Computed values

| Formula | Method | Shortest nearest-neighbor distance across the interface [Å] | Dipole-induced potential shift at the interface [eV] |
|---|---|---|---|
| P21/m Pt6Si5(001) on P-3m1 CaMg2Sb2(0001) | r²SCAN+rVV10 | 2.58 | 2.02 |